Simulation summary

- triclinic Ag₅Al₄ (P1̄): SevenNet-0 (machine-learned potential) B0 91 GPa
- orthorhombic Al₄N₂AsSb (Pmm2): HSE (remark: without LO-TO splitting) maximum zone-center phonon frequency (no LO-TO splitting) 655 cm^-1
- tetragonal LiInGeS₄ (I4̄): GGA-PBEsol atomic volume 23 Å³ per atom
- tetragonal ordered NaMgAs₀.₅P₀.₅ (P4̄m2): HSE calculated lowest direct bandgap 2.000 eV, directional harmonic mean hole mass ⟨1/mh*⟩⁻¹ 0.341 m_0
- orthorhombic ZrSi₃C₄ (Amm2): GGA-PBEsol ΔEf 0.0 eV/atom
- trigonal Mn₂Co₃Ga (P3̄m1): GGA-PBEsol atomic volume 11 Å³ per atom
- cubic NaAg₂AlF₆ (Fm3̄m), pressure: 4.5 GPa: GLLB-SC (remark: doubtful) directional harmonic mean hole mass ⟨1/mh*⟩⁻¹ 3.100 m_0
- trigonal MgPb₅Se₂Te₄ (P3m1): GGA-PBEsol effective mass of electrons 0.20 m_0
- tetragonal MnPd₅Sb (P4/mmm): GGA-PBEsol B0 162 GPa
- RbK4CuAs2 (R-3m): HLE16 (remark: doubtful) directional harmonic mean hole mass ⟨1/mh*⟩⁻¹ 1.661 m_0
- FeCoAl2 (I4/mmm): MACE-MPA-0 (machine-learned potential) atomic volume 12 Å³ per atom
- trigonal KIrO₂ (P3̄m1): Hartree-Fock+SOC wavenumber of the lowest-lying optical phonon at the Brillouin zone centre (negative if imaginary) 81.21 cm^-1
- tetragonal AgCu₂GaTe₄ (I4̄2m): MACE-MPA-0 (machine-learned potential) atomic volume 29 Å³ per atom
- tetragonal TiPtGe (P4/nmm), +2.25% biaxial (001) strain at constant perpendicular cell length: r²SCAN ⟨dNN⟩ 2.644 Å, minimum first-shell coordination distance d_min of Ti 2.590 Å, distance from titanium to the furthest atom in its first coordination sphere 3.185 Å
- bct Sn (I4/mmm): PET-OMat-S (machine-learned potential) elastic stiffness constant C11 52.20 GPa, elastic stiffness constant C12 57.70 GPa, elastic stiffness constant C13 34.93 GPa, elastic stiffness constant C33 57.15 GPa, elastic stiffness constant C44 6.18 GPa
- Rb3Cl2Br (P-3m1): DFT-LDA (remark: doubtful) directional harmonic mean hole mass ⟨1/mh*⟩⁻¹ 1.994 m_0
- LiAlSe2 (I-42d): HSE ΔEf -1.2 eV/atom
- monoclinic Ca₂N₂I (C2/c): GGA-PBEsol density of states within about 0.2 eV of the Fermi energy 0.400 states/eV per atom
- rhombohedral BaGe₇P₁₂ (R3̄), -1% biaxial strain parallel to (0001): MACE-MPA-0 (machine-learned potential) atomic volume 21 Å³ per atom
- tetragonal K₂PbBr₆ (I4/m): GGA-PBEsol (remark: without LO-TO splitting) maximum zone-center phonon frequency (no LO-TO splitting) 169 cm^-1
- trigonal SnSi₅C₃Ge₃ (P3m1): PET-MAD-S 1.6 (machine-learned potential) ΔEf 0.3 eV/atom
- orthorhombic Sn₃Pb₃C₄Ge₂ (Pmm2), uniaxially strained by -1% along [100]: PET-MAD-S 1.6 (machine-learned potential) E(ε) − E(0) 0.667 meV atom⁻¹, uniaxial normal stress (compression negative) -0.999 GPa
- alpha-tetrafluoromethane, pressure: 1 GPa: HSE06+BSE binding energy of the lowest zero-momentum exciton 3.379 eV, photon energy of the first optically allowed exciton resonance 9.763 eV, index of refraction n at a wavelength of 589 nm accounting for electron-hole attraction 1.364
- rhombohedral ordered Hg₀.₄Mg₀.₆Se (R3m): HSE (remark: doubtful: it includes the strain energy of another functional's geometry) ΔEf -1.0 eV/atom